We ran PBE+D3(BJ) on triclinic SbI₃Cl₈ (#2) (under uniaxial strain of +1% in the [100] direction, other dimensions fixed) (remark: doubtful) and found that its hole mass (harmonic mean over directions) is 3.224 m_e.
We ran DFT-PBEsol on a two-dimensional crystal of PtSe₂ (platinum diselenide) (+1% in-plane uniaxial strain perpendicular to the shortest lattice vector, other dimensions fixed) (remark: doubtful) and found that its hole mass (harmonic mean over directions) is 0.683 m_e.